{"formula": "InO4Sb", "sg": "I4_1md", "xc": "HSE06 with spin-orbit coupling where it matters, at 300 K", "conduction-band DOS effective mass from HSE06 [mₑ]": 0.25}
{"formula": "ordered In0.8Ga0.2N", "sg": "P2_1", "case": "carriers: electrons", "xc": "HSE06 with spin-orbit coupling where it matters, at 300 K", "conduction-band DOS effective mass from HSE06 [mₑ]": 0.09}
{"formula": "In2MgN2S2Zn", "sg": "Pca2_1", "case": "carriers: electrons", "xc": "HSE06 with spin-orbit coupling where it matters, at 300 K", "conduction-band DOS effective mass from HSE06 [mₑ]": 0.21}